DFT results

Li2Au4S3 [I-42m, no. 121] / r²SCAN / E_form: -0.58 eV/atom
TlBa2FeO5 [P4/mmm] / r2SCAN+U / net magnetization: 0.00 μ_B/atom
MoS2 [F-43m, no. 216] / GGA-PBE / E_form: -0.63 eV/atom; vs lab value: MoS2 (P63/mmc): formation enthalpy -276.1 kJ/mol (single crystal, 298 K)
MnMoBr5 [C2/m, no. 12] / r2SCAN+U+rVV10 / mass per unit volume: 4.30 g/cc / E_hull (compound itself excluded from the hull): 55 meV atom⁻¹
Na2ScSbS4 [P2/m, no. 10] / r²SCAN / mass per unit volume: 3.28 g/cc / E_hull (compound itself excluded from the hull): 34 meV atom⁻¹
NiMn2Se4 [C2/m, no. 12] / r2SCAN+rVV10 / net magnetization: 0.86 μ_B/atom
NaInS2 [P2] / r²SCAN / E_form: -1.07 eV/atom
CsZnAs [P63/mmc] / r²SCAN / high-frequency dielectric constant ε∞ (r2SCAN): 8.40
Sc8Ru5Si3 [Pm-3m] / r²SCAN / net magnetization: 0.00 μ_B/atom
Ti6O11 [Pm] / r2SCAN+U / E_form: -3.19 eV/atom; vs lab value: Ti6O11 (P-1): formation enthalpy -5248.1 kJ/mol (298 K)
K2AgAuCl6 [C2/m] / G0W0@r2SCAN / calculated direct–fundamental quasiparticle gap difference (G₀W₀, electron–hole interaction neglected): 0.08 eV
ZrPtSb [Pnma, no. 62] / r²SCAN / mass per unit volume: 11.21 g/cc / crystal binding energy relative to isolated atoms: 5.47 eV/atom / DOS(EF): 0.69 per eV per atom
Mg2ZnF6 [I41/amd, no. 141] / GGA-PBE / E_form: -3.09 eV/atom
TbH2 [Fm-3m] / GGA-PBE / bulk modulus B: 82 GPa
MgVO(PO4) [C2/c] / GGA-PBE / E_form: -2.40 eV/atom
Rb3Bi2Br9 [P-3m1, no. 164] / GGA-PBE / E_form: -1.22 eV/atom
CsLuSe2 [P63/mmc, no. 194] / r2SCAN+rVV10 / net magnetization: 0.00 μ_B/atom
double perovskite Ba2ZnWO6 / GGA-PBEsol / calculated energy band gap: 2.97 eV
Ti3CrC4 [Pm-3m, no. 221], no spin / r²SCAN / shear modulus μ: 193 GPa / Young's modulus of elasticity: 469 GPa
RuBeSi [Fdd2, no. 43] / GGA-PBE / mass per unit volume: 6.75 g/cc / E_hull (compound itself excluded from the hull): -135 meV atom⁻¹ / crystal binding energy relative to isolated atoms: 5.64 eV/atom
YOBr [I4/mmm] / r2SCAN+D3 / mass per unit volume: 4.46 g/cc / E_hull (compound itself excluded from the hull): 23 meV atom⁻¹
Na4SrSI4 [Pmmn], compare: mixture / PBEsol against the same mixture / PBEsol energy relative to the mixture of competing phases: 36 meV atom⁻¹
Pd2OCl2 [I41/amd] / r²SCAN / mass per unit volume: 4.97 g/cc / E_hull (compound itself excluded from the hull): 26 meV atom⁻¹ / crystal binding energy relative to isolated atoms: 3.34 eV/atom
La2CdTe4 [Fd-3m, no. 227] / r2SCAN+rVV10 / cell volume per atom: 39.0 A^3/atom